Calculations on oxygen vacancy in amorphous indium–gallium–zinc oxide (In:Ga:Zn atomic ratio 1:1:2) (average over samples) with r2SCAN + transition-state theory (remark: a learned potential made the glass; not checked against measurements) yield an E$_{a}$ from an Arrhenius fit of the defect diffusivity over 100–400 °C, charge state +2 of 1.20 eV.
With DD-PBE0 + transition-state theory with r2SCAN prefactors, we obtain for oxygen vacancy in amorphous indium–gallium–zinc oxide (In:Ga:Zn atomic ratio 1:4:1) (S8 (174-atom structural model)) (remark: a learned potential made the glass; not checked against measurements) an E$_{a}$ from an Arrhenius fit of the defect diffusivity over 100–400 °C, charge state +2 of 1.38 eV and an Arrhenius pre-exponential of the diffusivity as log10(D$_{0}$ in cm²/s), q = +2, T = 100–400 °C of -1.1.